{"compound": "B3Al2Sb5", "space_group": "I-4m2", "method": "GGA-PBE", "density [g/cm³]": 5.060, "mean distance to the nearest neighbour [Å]": 2.409, "lattice constant a [Å]": 3.966, "lattice constant c [Å]": 29.01, "mean distance from the B site to its 4 nearest neighbours [Å]": 2.356}